Simulation summary

Formula	Space group	System	Theory	Remark	Result
two-atom system of uncharged Kr and Tl in free space	-	collision treated classically, repulsive wall only, lowest state found, as a function of relative translational energy	scalar-relativistic LDA	not checked against measurements	cross section for momentum transfer at an energy of 100 eV 5.42 Å²; cross section for momentum transfer at an energy of 300 eV 3.44 Å²; cross section for momentum transfer at an energy of 1000 eV 1.96 Å²; cross section for momentum transfer at an energy of 3000 eV 1.07 Å²
GaN(0001) with 0.75 ML OH and 0.25 ML H2O together capping every top Ga atom	-	Mo atom (in ClMoO2; bonded to 2 O and Cl, and to 3 O of the surface) of the adsorbed product of the step O-H* + MoO2Cl2 → O-MoO2Cl* + HCl, surface concentration Γ = 0.95 nm⁻²	HSE06 ΔSCF on r2SCAN+rVV10 geometries	its lab check passed, but had no case like this; the slab has an unscreened polarization field; the surface is metastable, as it has a lower form; the slab's own field lowers the top's lines by roughly 0.2 eV against the substrate's; its calibration, in a metal, may not carry over; the product may have lower forms; less sure, as electrons probably drifted into a level that the hole pulls down; functionals disagree widely; less sure for a transition metal in a compound	binding energy E_b of the molybdenum 3d5/2 level with respect to the vacuum level of the surface without adsorbates (calibrated to one measured line) 237.57 eV
gas-phase DEA reaction CClI3 + e⁻ → CI3⁻ + Cl	-	-	CCSD(T)//ωB97X-D3(BJ)	not checked against measurements	minimum energy thermochemically required for the reaction at 0 K 0.29 eV
Br3 Cs1 Hg1	Pm-3m	DFT-r2SCAN optimised crystal structure	PBEsol	without dispersion, so weakly bound layers or chains may lie too far apart	ballistic conductance per unit area across the (001) plane 0.0774 ×10¹⁵ S/m²; ballistic conductance per unit area across the (110) plane 0.0888 ×10¹⁵ S/m²; ballistic conductance per unit area across the (111) plane 0.0907 ×10¹⁵ S/m²
non-crystalline InGaZnO4 formed by cooling at 3 kelvin per picosecond	-	O atom (bonded to 2 In and 2 Ga; to 1 In and 2 Ga without the defect; 3.20 Å from the defect) at an O vacancy (charge +2; the missing O was bonded to 1 In, 1 Ga and 1 Zn; nearest metals Ga at 2.2 Å, In at 2.3 Å, Zn at 2.3 Å, Zn at 2.7 Å and Zn at 3.2 Å)	LAK on r2SCAN geometries	such values missed their lab check; a learned potential made the glass; the sign means little, as η is near 1	¹⁷O quadrupolar coupling constant C_Q 2.55 MHz
amorphous oxide of In and Zn in the atomic ratio 1:1	-	Zn atom (neighbours O at 1.95, 1.99 and 2.05 Å; H at 1.64 Å; nearest metal In at 2.87 Å; 1.64 Å from the defect) at interstitial H (charge -1; as H on metal; nearest metals Zn at 1.6 Å, In at 2.1 Å, In at 2.3 Å, Zn at 2.6 Å and Zn at 3.1 Å)	r2SCAN	not checked against measurements; a learned potential made the glass; usually not the lowest form at this charge; includes a lasting rearrangement of the glass; without the cell's charged background, about 0.2 eV higher per unit of positive charge; with the core hole its sign may differ	Zn 1s binding energy shift in the initial-state approximation, relative to the Zn mean in the pristine film 0.77 eV; initial-state ΔBE(Zn 1s) vs. the same atom without the defect 0.60 eV
Al-doped rutile TiO2 with 2 Al replacing Ti and 1 O vacancy per 16 formula units	-	one quasirandom arrangement, vanishing stress tensor, sp. gr. Cm	HSE06 on r2SCAN+rVV10 geometries	not checked against measurements	calculated band gap E_g 3.51 eV
slab model of the tetragonal HfO2 (001) surface (P42/nmc, free-standing, 6 cation layers)	-	Miller indices referred to a 3.6 × 3.6 × 5.2 Å cell, 2 HF adsorbed per 25 Å² surface cell on each side	r2SCAN on r2SCAN+rVV10 geometries	not checked against measurements; it may have no barrier to the lower form; sensitive to the arrangement of H; only metastable	size of the vacuum-level shift from one face to the other 0.02 eV
single oxygen solute atom on a substitutional site 2.3 Å below the (111) surface of palladium	-	relaxed O position: off-site	RPBE on rescaled rev-vdW-DF2 geometries	the same calculation in rev-vdW-DF2 missed its lab check on pure metals	E_sub (O from H2O(g) − H2(g), Pd to Pd(s)) 3.27 eV; solute segregation energy (zero at the corresponding site 4.5 Å deep, negative where this site is more stable) -0.24 eV
second transition state in the aqueous cleavage of the Si-O bond of SiF3-OSi(OH)3 (a cluster model of SiO2) by HF2⁻ with NH4⁺	-	3 further explicit waters, etchant at 1 mol/L, its parts already together, associative path; at this point: Si-F forms and H transfer	B3LYP-D4/C-PCM	-	Si(central)–O(leaving) bond length 1.702 Å; imaginary-mode frequency ν_i (magnitude) 114 cm^-1; interatomic distance r(Si-F) for the developing bond 2.564 Å; forming bond–leaving group bond angle 78 degrees
short-circuited CoSi2(111)/Al0.75Sc0.25N(0001)/CoSi2(111) capacitor with a wurtzite film and Si-terminated electrodes	-	8 cation planes thick, ordered alloy with zigzag chains of the rarer cation, fluorite-type CoSi2 strained to fit the film, abrupt single-domain model	r2SCAN+rVV10	this method missed its lab check; an electrode reconstructed; includes any change in the interface's bonding	electron barrier change ΔΦ_n upon polarization switching (away from the electrode minus toward it) -0.48 eV; electron barrier change ΔΦ_n upon switching, scaled to the thick-film limit (polarization away from the electrode minus toward it) -0.47 eV; screening length λ_eff -0.018 Å
clean Ru(0001)	-	(ethylcyclopentadienyl)(pyrrolyl)ruthenium adsorbed on a full inhibitor layer of (dimethylamino)trimethylsilane (bound by SiMe3(NMe2) → SiC5H14N* + ½ H2; 1.9 per nm²), less one molecule per cell,, 10 Pa gas pressure, 1.57 nm² cell	transition-state theory on r2SCAN+rVV10	not checked against measurements; with estimated vibrations	log10 of the equilibrium fractional coverage by the intact molecule at 250 °C, ignoring reactions 0.0